Calculated properties

crystal	space group	case	functional	remark	result
MgPtP	Pmc21	B substituting for P (site 1 of 2), 1 in 8	r2SCAN-L	-	density of states within about 0.4 eV of the Fermi level 0.225 states/eV per atom
Pd3Ni3Ag2Sn4	P2/m	neutral Pd vacancy (11-fold site), 24-atom cell	optB88-vdW	-	density of states within about 0.4 eV of the Fermi level 0.413 states/eV per atom
NbPt3	I4/mmm	neutral B interstitial, 36-atom cell	HSEsol	-	density of states within about 0.4 eV of the Fermi level 0.395 states/eV per atom
AlCoNb	Amm2	neutral V_Nb center (next to 7 Al, 5 Co and 4 Nb), calculated in a cell of 36 atoms	GAM	-	density of states within about 0.4 eV of the Fermi level 0.982 states/eV per atom
BMg	R3̄m	-	LDA	-	density of states within about 0.4 eV of the Fermi level 0.224 states/eV per atom
As₅PY₄Zr₂	Cm	-	LDA	-	density of states within about 0.4 eV of the Fermi level 0.310 states/eV per atom
Al₂CuNiRu₂	P4mm	neutral V_Ni center, calculated in a cell of 24 atoms	HSEsol	-	density of states within about 0.4 eV of the Fermi level 0.632 states/eV per atom
Mo₂N₆TaW₃	P3m1	neutral V_N center (site 3 of 6), calculated in a cell of 48 atoms	r2SCAN+D3(BJ)	-	density of states within about 0.4 eV of the Fermi level 0.622 states/eV per atom
Ga₃PtSn₂Y₃	P31m	-	MS-PBEl	-	density of states within about 0.4 eV of the Fermi level 0.462 states/eV per atom
C₃Cu₂S₃	P1̄	-	SG4	-	density of states within about 0.4 eV of the Fermi level 0.215 states/eV per atom
Si₆Ta₅Ti₅	Amm2	-	vdW-DF3-opt1	-	density of states within about 0.4 eV of the Fermi level 0.727 states/eV per atom
Ag₅Cu₄	C2/m	-	HSE06	-	density of states within about 0.4 eV of the Fermi level 0.243 states/eV per atom
Ti13Si3	Pmm2	As substituting for Si (site 3 of 3), 1 in 6	r²SCAN	-	density of states within about 0.4 eV of the Fermi level 1.018 states/eV per atom
BiCu₆O₈	Fm3̄m	neutral V_Cu center, calculated in a cell of 30 atoms	LDA	-	density of states within about 0.4 eV of the Fermi level 0.525 states/eV per atom
MnRh2Ga	P4/mmm	In substituting for Ga, 1 in 8	PBEsol	-	density of states within about 0.4 eV of the Fermi level 0.496 states/eV per atom; spin polarisation near the Fermi level 54.73 %; net spin moment of the cell 32.68 μB; largest spin moment on one atom 3.530 μB
Ag₅Ga₃Sr₂	P4̄m2	-	LDA	-	density of states within about 0.4 eV of the Fermi level 0.345 states/eV per atom
tantalum disulfide	-	Bi_S center in a sheet, 1 in every 24 substituted	HSE06	doubtful: the cells may differ in a second way, such as a distortion that only some of them made, so their differences needn't come from the stated change	density of states within about 0.4 eV of the Fermi level 0.219 states/eV per atom
1T-palladium ditelluride	-	-	HSE06	-	density of states within about 0.4 eV of the Fermi level 0.356 states/eV per atom
Ca₂Pd₉Zr	P4/mmm	neutral V_Pd center (site 3 of 4), calculated in a cell of 24 atoms	HSE06	-	density of states within about 0.4 eV of the Fermi level 0.273 states/eV per atom
Ag₂HoIn	Fm3̄m	Mg_In center, 1 in every 8 substituted	PBEsol	doubtful: the cells may be in different spin or electronic states, so their differences needn't come from the stated change	density of states within about 0.4 eV of the Fermi level 1.475 states/eV per atom; spin polarisation near the Fermi level -69.29 %
Pd6Ga8Al	R-3	-	BLYP	-	density of states within about 0.4 eV of the Fermi level 0.255 states/eV per atom
Al₂IrLa	R3m	Co_Ir center, 1 in every 16 substituted	rev-vdW-DF2	-	density of states within about 0.4 eV of the Fermi level 0.692 states/eV per atom
CGe₄Si	I4̄m2	Ga_Ge center (next to 2 C and 2 Ge), 1 in every 20 substituted	GFN1-xTB (tight binding)	-	density of states within about 0.4 eV of the Fermi level 0.208 states/eV per atom
AlNbNiRu	I4̄m2	neutral Ru_Nb center, calculated in a cell of 32 atoms	PBEsol	-	density of states within about 0.4 eV of the Fermi level 0.644 states/eV per atom